A vacancy of Si next to interstitial F in 4H-SiC (P63mc) (4H polytype, charge 0, spin 3/2, on the hexagonal site of Si, about Cs symmetry, nucleus: C with 4 Si at 1.87 to 1.90 Å, 2.87 Å from the atom with the most spin, mean of 2 alike) was studied in DD-PBE0 on HSE06 geometries (remark: a state with opposed spins is lower; not HSE06's ground state), where its isotropic ¹³C hyperfine coupling a equals 6.95 MHz, its axial ¹³C hyperfine coupling b (A∥ = a + 2b) equals 1.52 MHz and its net spin on the atom (in its Voronoi cell) equals 0.041 electrons.